First-principles data

When a (11$\bar{2}$0)-oriented Ga$_3$Al$_2$PSb$_4$ surface in R3m, no. 160 (6.4 Å thick film) is calculated with HISS+SOC (remark: doubtful: this k-mesh is coarse for a metal), the E$_{vac}$ − E$_{VBM}$ is 5.43 eV.
When a (0 0 1)-oriented Ca$_2$NbN$_3$ surface in C2/c, no. 15 (7.9 Å thick film) is calculated with r²SCAN, the E$_{vac}$ − E$_{VBM}$ is 3.64 eV.
We ran vdW-DF2 on a free-standing 2D crystal of BiSF in Pnma, no. 62 (3L) and found that its E$_{vac}$ − E$_{VBM}$ is 6.39 eV.
We ran SCAN+rVV10 on a free-standing 2D crystal of InGa$_3$Se$_4$ in Cm, no. 8 (1-layer-thick film) (remark: doubtful) and found that its E$_{vac}$ − E$_{VBM}$ is 6.11 eV.